DFT results

## La2ZnTiO6 [P21/c], (010) surface, 8.4 Å film
MACE-MPA-0 (machine-learned potential) results
surface energy σ: 0.90 J/m²

## Ga2AlB2As5 [R3m], (11-20) surface, 7.5 Å film
LDA results
remark: doubtful: it includes the strain energy of another functional's geometry
surface energy σ: 0.69 J/m²

## PdPtGe [I-4m2], (100) surface, 9.9 Å film
r2SCAN+SOC results
remark: doubtful: it includes the strain energy of another functional's geometry
surface energy σ: 1.30 J/m²

## InAl2Sb3(010) [Imm2], 20.0 Å slab
PBEsol results
surface energy σ: 0.62 J/m²

## Bi4SeTe5(010) [C2/m], 4.3 Å slab
HSE06 results
remark: doubtful: it includes the strain energy of another functional's geometry
surface energy σ: 0.17 J/m²

## Cd4HgO5(100) [C2/m], 14.4 Å slab
r2SCAN+D3(BJ) results
surface energy σ: 1.81 J/m²

## VMn2Co(110) [Fm-3m], 6.0 Å slab
r2SCAN results
remark: doubtful
surface energy σ: 2.17 J/m²

## Cu2P(100) [P4/nmm], 10.9 Å slab
vdW-DF-C09 results
remark: doubtful: it includes the strain energy of another functional's geometry
surface energy σ: 1.38 J/m²

## BaZn2Sb2 [P-3m1], (11-20) surface, 4.5 Å film
r2SCAN+D3(BJ)-ATM results
surface energy σ: 0.49 J/m²

## Mn3Ge(10-11) [P63/mmc], 6.0 Å slab
PET-OMat-S (machine-learned potential) results
surface energy σ: 1.91 J/m²

## AgCu9 [P4/m], (110) surface, 12.2 Å film
HSE06 results
remark: doubtful: it includes the strain energy of another functional's geometry
surface energy σ: 1.51 J/m²

## MnP-type IrSi(110), 9.8 Å slab
vdW-DF-cx results
remark: doubtful: it includes the strain energy of another functional's geometry
surface energy σ: 2.52 J/m²